MgNb2Ir2 [P4/mbm]; r²SCAN; interband ε2 (0.5 eV): 53; interband ε2 (0.75 eV): 39; interband ε2 (1 eV): 32; interband ε2 (1.25 eV): 36; interband ε2 (1.5 eV): 32; interband ε2 (2 eV): 26
Cu3Ni [Pmmn]; r²SCAN; elastic constant (C44): 63.6 GPa; elastic constant (C55): 48.2 GPa; elastic constant (C66): 56.3 GPa
CuPd6V [P4/mmm]; r²SCAN (remark: metallic, and in good metals electrons carry most of the heat); bulk over shear modulus: 2.81; longitudinal sound speed: 4.96 km/s; transverse sound speed: 2.44 km/s; mean sound speed: 2.74 km/s; Debye temperature: 336 K; minimum lattice thermal conductivity: 0.93 W/(m K)
C7H6BNO2 [Fdd2]; r2SCAN+rVV10; nearest neighbours (H–O): 1.00 Å; nearest neighbours (C–H): 1.08 Å; nearest neighbours (C–N): 1.29 Å; nearest neighbours (B–O): 1.34 Å; nearest neighbours (C–C): 1.38 Å; nearest neighbours (O–N): 1.40 Å
Mg2Sr Laves phase; r²SCAN; elastic constant (C11): 52.9 GPa; elastic constant (C12): 17.1 GPa; elastic constant (C13): 11.4 GPa; elastic constant (C33): 59.1 GPa; elastic constant (C44): 14.9 GPa
Ir2Sc3Sn3 [P-62m]; r²SCAN; states at the Fermi level: 0.36 per eV per atom
AlHf3Zr2 [Cmmm]; r²SCAN; states at Fermi level with spin-orbit coupling: 0.96 per eV per atom; cohesive energy with spin-orbit coupling: 5.61 eV/atom
GaTi4Zn5 [C2/m]; r²SCAN; net magnetic moment: 0.0 μB per atom
NPdTi6 [P-1]; r²SCAN; elastic constant (C24): -14.9 GPa; elastic constant (C25): 11.1 GPa; elastic constant (C26): -10.9 GPa; elastic constant (C34): 1.8 GPa; elastic constant (C35): -2.1 GPa; elastic constant (C36): 14.9 GPa
AuCuNi2Zn4 [R-3m]; r²SCAN (remark: metallic, and in good metals electrons carry most of the heat); bulk over shear modulus: 4.87; longitudinal sound speed: 4.32 km/s; transverse sound speed: 1.73 km/s; mean sound speed: 1.96 km/s; Debye temperature: 250 K; minimum lattice thermal conductivity: 0.79 W/(m K)
BiO12Sc6 [R-3]; r²SCAN; states at the Fermi level: 0.38 per eV per atom
CrPd5 [P-62m]; r²SCAN; field gradient Vzz (Cr): -0.22 ×10²¹ V/m²; field gradient's asymmetry (Cr): 0.00; quadrupole coupling size (Cr): 0.809 MHz; highest NQR line (Cr): 0.404 MHz
Hf4C2SbP [P-6m2]; r²SCAN; unscreened plasma energy of free electrons: 3.48 eV; least unscreened plasma energy over polarisations: 1.30 eV; lowest plasmon: 19.84 eV; plasmonic quality −ε1/ε2 at 633 nm: 0.03; sunlight absorbed by an opaque piece: 44 %; daylight through a 10 nm film: 31 %
Ga2O3 [Pbcn]; r²SCAN; gap slope with pressure: 44.1 meV/GPa; computed gap slope with log volume: -10.4 eV; computed least direct gap slope with log volume: -10.2 eV; hydrostatic bulk modulus: 236 GPa [lab value: Ga2O3 (β, C2/m): bulk modulus 185 GPa (298 K, Voigt average of measured single-crystal stiffnesses)]
Ca2H4Pt [Pmmn]; r²SCAN; electrons per atom (filled shells, Pt 5d): 9.2; band centre from the valence band top (filled shells, Pt 5d): -3.52 eV; electrons per atom (filled shells, H 1s): 1.4; band centre from the valence band top (filled shells, H 1s): -4.68 eV
C7H8N2OS2 [P-1]; r2SCAN+rVV10; electron mass (at 17° from c): 0.88 m_e; electron mass (at 31° from [1−10]): 3.2 m_e; electron mass (at 23° from [110]): 3.3 m_e